DFT results

| compound | space group | system | theory | remark | result |
|---|---|---|---|---|---|
| gold | Fm-3m | phosphorus on the gold sublattice at the γus configuration for (111) slip by 1/6[11-2] | PBEsol on r2SCAN geometries | not checked against measurements; a lower structure may be missing | segregation energy at the site closest to the fault plane (negative = bound) -0.060 eV |
| zinc oxide | P63mc | Sc solute atom at an Zn lattice site near the I1 SF on (0001), in the q = +1 charge state | HSE06 on r2SCAN geometries | not checked against measurements | dopant segregation energy at the site closest to the fault plane, taken from the side of the polar fault with the lower dopant energy, negative values meaning segregation is favored 0.016 eV; dopant segregation energy at the most favorable site near the fault, taken from the side of the polar fault with the lower dopant energy, negative values meaning segregation is favored -0.003 eV |
| Al3Sc | Pm-3m | Ta on Al's site at the antiphase boundary on (111), with a shift of 1/2[1-10] | RPBE on rescaled r2SCAN geometries (VASP) | not checked against measurements | segregation energy at the site closest to the fault plane (negative = bound) -0.155 eV; segregation energy at the lowest-energy site near the fault (negative = bound) -1.210 eV |
| germanium | P63/mmc | substitutional V on the Ge site at the I3 (T2) (0001) stacking fault, in the q = +1 charge state | HSE06 on r2SCAN geometries | not checked against measurements; the cell has little or no gap; the charge may not stay on the guest | segregation energy at the site closest to the fault plane (negative = bound) 0.058 eV; segregation energy at the lowest-energy site near the fault (negative = bound) 0.033 eV |
| silicon carbide | P63mc | He_i at the (0001) double Shockley stacking fault (2SSF) of type (6,2), 4H polytype, Zhdanov notation read towards the Si face, charge state 0 | PBEsol on rescaled r2SCAN geometries (VASP) | not checked against measurements | segregation energy at the most favorable site in or next to the fault (negative if bound) 0.530 eV |
| nickel monoaluminide | Pm-3m | Zr substituting for Ni at the (112) antiphase boundary, R = 1/2[11-1] | r2SCAN | not checked against measurements; the reference site may not be converged; may be too low, as whole planes slid | segregation energy at the site closest to the fault plane (negative = bound) -1.571 eV |
| molybdenum | Im-3m | rhenium on the molybdenum sublattice at the γus configuration for (112) slip by 1/2[11-1] | r2SCAN | not checked against measurements | segregation energy at the site closest to the fault plane (negative = bound) -0.170 eV |
| single Ni_Si defect in the first atomic layer of Co/Si-terminated CoSi(100) | - | - | rev-vdW-DF2 | this method missed its lab check on pure metals; magnetic, but relaxed without spin | segregation energy relative to the equivalent site 4.4 Å below the surface (negative if this site is favored) 0.16 eV |